Computed values

amorphous In-Ga-Zn-O (In:Ga:Zn = 1:1:2), Ga atom (neighbours O at 1.88, 1.89, 1.91 and 2.00 Å; nearest metal Zn at 2.77 Å; 1.77 Å from the defect) with the most spin in its sphere at an O vacancy (charge +1; the missing O was bonded to 2 In and 1 Ga; nearest metals Ga at 1.8 Å, In at 2.2 Å, In at 2.2 Å, Ga at 3.3 Å and Ga at 3.5 Å) / HSE06 on r2SCAN geometries (remark: a learned potential made the glass; it may ionize in a larger cell; this form is never the stable one in HSE06) / integrated s spin density within the atom's PAW sphere: 0.039 electrons / l = 1 projected spin population in the atom's PAW augmentation sphere: 0.049 electrons / on-site d spin population (PAW sphere): 0.012 electrons
the gas-phase dissociation GaCl2(StBu) → GaCl(StBu) + Cl / B2GP-PLYP-D3(BJ)//ωB97X-D3(BJ) (remark: not checked against measurements) / ΔE_diss(0 K): 4.19 eV
zinc-blende indium monophosphide, H_{i} defect, charge -1, no free-carrier scattering, 1e20 defects/cm³ / HSE06 (partly with r2SCAN force constants) + T-matrix and Boltzmann transport (remark: the same calculation in r2SCAN missed its lab check on dopants that give free carriers; the defect's scattering is probably a little low; rough, as an atom is too loosely held to be harmonic; rough, as it relaxed to another structure than r2SCAN's; that move may be an artifact of one k-point) / κ_lat at 300 K with defect-induced IFC changes alone (defect mass set to zero): 20.8 W/mK
one W atom on free-standing monolayer 1H-WSe2 with a vacancy of one W and three of its Se neighbours (cut from the upper face), at the transition state for passing through / r2SCAN+rVV10 / h above the central plane of the sheet: -0.52 angstrom / net Bader charge of W: 0.72 e / local magnetic moment on the W atom from Hirshfeld partitioning: 0.24 Bohr magnetons / N↑ − N↓: 0 Bohr magnetons / minimum W–Se distance: 2.40 angstrom / closest W-W contact: 2.57 angstrom